Within hybrid DFT (HSE06), Bi₃Ga₃TeSe₅ in Cm, no. 8 (remark: doubtful: it includes the strain energy of another functional's geometry) is found to have an energy of mixing ΔE_mix (reference states: GaBiTe₂ and GaBiSe₂, both in space group R3̄m) of -8.348 meV/atom.